Computed values

When the (001) surface of Hf2ZnC [Cmcm] is calculated with r2SCAN, the work function is 3.95 eV. When the (111) surface of SrIrAs2 [Cmcm] is calculated with r2SCAN, the work function is 3.98 eV. We ran r2SCAN on a Fe₆AlB₂(111) slab [Immm, no. 71] and found that its work function is 4.79 eV. When a Sc₂Ni₄Ga₃(011) slab [Cmce, no. 64] (no spin) is calculated with r2SCAN, the work function is 4.17 eV. When a ScTi₂N₂(101̄) slab [C2/m, no. 12] is calculated with r2SCAN, the work function is 3.29 eV. We ran r2SCAN on an IrGeAs(110) slab [Pmn2₁, no. 31] and found that its work function is 4.87 eV. We ran r2SCAN on a CaRhAl₄Si₂(102) slab [P4/mmm, no. 123] and found that its work function is 4.34 eV. We ran r2SCAN on an AuGe₄(010) slab [Ccce, no. 68] and found that its work function is 4.43 eV. We ran r2SCAN on a CaGdO₂(101̄7) slab [R3̄m, no. 166] and found that its work function is 2.92 eV. We ran r2SCAN on a ScNbPd₂Sn₂(112̄0) slab [R3m, no. 160] and found that its work function is 4.25 eV. When a La₁₂Ni₆Pb(211) slab [Im3̄, no. 204] (no spin) is calculated with r2SCAN, the work function is 2.71 eV. When the (103) surface of Y3As2S [Immm] is calculated with r2SCAN+rVV10, the work function is 3.00 eV.